Computed values

GGA-PBEsol gives a (110)-oriented Heusler ScPd₂Al surface (Fm3̄m) (11.1 Å thick film) a calculated VBM–CBM gap of 0.0 eV.
r2SCAN+SOC predicts that YScSe2 (P-3m1) has a DOS within ~0.4 eV of E_F of 0.599 states/eV per atom.